Simulation summary

We ran r²SCAN+rVV10 on a slab model of the orthorhombic Pca21 Hf₀.₅Zr₀.₅O₂ (111) surface (free-standing, 5 cation layers) (polar axis [001], Hf planes alternating with Zr planes, NH-for-O substitution at a coverage of 4 per 45 Å² on each surface) (remark: not checked against measurements; sensitive to the arrangement of H; the k-mesh can miss a band edge) and found that its electron affinity from the bulk CBM at the positive polar surface is 0.22 eV and its depth of the bulk conduction band minimum below the vacuum level of the negative polar face is 1.94 eV.
We ran r²SCAN+rVV10 on a substrate-free HfO₂ film 6 cation layers thick, cut parallel to the (100) plane of the monoclinic P21/c crystal (under +3% biaxial strain, clean surfaces) (remark: not checked against measurements; the k-mesh can miss a band edge) and found that its average bulk-based EA of the two surfaces is 3.54 eV.
We ran one-shot HSE06 on r²SCAN+rVV10 orbitals and geometries on a free-standing (100) slab of tetragonal (P42/nmc) ZrO₂ with 8 cation layers (indexed in a 3.6 × 3.6 × 5.2 Å basis, double-sided HF adsorption, 1 per side per 37 Å² cell) (remark: not checked against measurements; sensitive to the arrangement of H; the k-mesh can miss a band edge) and found that its average bulk-based EA of the two surfaces is 2.62 eV.
We ran one-shot HSE06 on r²SCAN+rVV10 orbitals and geometries on the 8-cation-layer unsupported (100) slab of anatase TiO₂ (space group I41/amd) (under +2% biaxial strain, clean surfaces) (remark: not checked against measurements; one-shot gaps come out too wide in this compound; the k-mesh can miss a band edge) and found that its average bulk-based EA of the two surfaces is 4.02 eV.